Computed values

When an O atom (bonded to 1 Ga and 2 Zn; 2.77 Å from the defect) at interstitial H (charge -1; as a hydroxyl; nearest metals Ga at 2.2 Å, In at 2.5 Å, Zn at 2.6 Å, Ga at 2.7 Å and Ga at 2.8 Å) in amorphous InGaZnO4 (cooled at 3 K/ps) is calculated with r2SCAN (remark: such values missed their lab check; a learned potential made the glass; it may ionize in a larger cell; metals trap two of the electrons, and in HSE06 such forms are almost never as stable as charge +1; includes a lasting rearrangement of the glass), the ¹⁷O quadrupolar coupling constant C_Q is 4.40 MHz and the quadrupole asymmetry parameter η is 0.11.